According to r²SCAN, Nb6Mo [C2/m] has a calculated band gap Eg of 0.00 eV.

At the r²SCAN level, TiTaAuC [R3m] shows a calculated band gap Eg of 0.00 eV.

At the HSE06 level, ScSe2 [P-1] shows a calculated band gap Eg of 1.63 eV.

At the HSE06 level, K4MnNp3O12 [Im-3m] shows a calculated band gap Eg of 2.98 eV.

At the HSE06 level, Ba3Er4O9 [R32] (remark: 4f levels left out) shows a calculated band gap Eg of 4.76 eV.

At the HSE06 level, CsRb2CaBr5 [Immm] shows a calculated band gap Eg of 5.17 eV.

At the HSE06 level, KAgSO4 [P31c] shows a calculated band gap Eg of 4.41 eV.

At the HSE06 level, BaCr2Se4 [Pmmn] shows a calculated band gap Eg of 1.74 eV.

At the r²SCAN level, SrPd2Ge [P6_3/mmc] shows a calculated band gap Eg of 0.00 eV.

According to HSE06, RbLaSiTe4 [P2_1/m] has a calculated band gap Eg of 1.61 eV.

At the HSE06 level, Mo4O4(PO4)5 [Cc] shows a calculated band gap Eg of 1.43 eV.

At the r²SCAN level, La2MgRh3As4 [P-4m2] shows a calculated band gap Eg of 0.00 eV.

At the HSE06 level, RbK4CuO2Se [P4/mmm] shows a calculated band gap Eg of 2.61 eV.

At the HSE06 level, KTl(SeH)2 [I4/m] shows a calculated band gap Eg of 2.44 eV.

According to GW (G₀W₀@r2SCAN), pyrite-type GeN2 [Pa-3] has a calculated band gap Eg of 3.97 eV.

At the HSE06 level, Pb2BrF3 [C2/m] shows a calculated band gap Eg of 4.61 eV.

At the r2SCAN+U level, Mg30AlVO32 [P4/mmm] shows a calculated band gap Eg of 0.00 eV.

At the r2SCAN+rVV10 level, IrAt3 [C2/m] shows a calculated band gap Eg of 1.01 eV.

At the r²SCAN level, Ba3Au2In9 [Immm] shows a calculated band gap Eg of 0.00 eV.

According to HSE06, BaY2GeN4 [Cmcm] has a calculated band gap Eg of 1.86 eV.

According to HSE06, C12H10Co2O11S2 [C2/c] has a calculated band gap Eg of 3.41 eV.

According to HSE06, Na5AtBr4 [C2/m] has a calculated band gap Eg of 3.85 eV.

At the HSE06 level, Ba4Bi2O [I4/mmm] shows a calculated band gap Eg of 1.06 eV.

At the r²SCAN level, YCu2Al3 [P6/mmm] shows a calculated band gap Eg of 0.00 eV.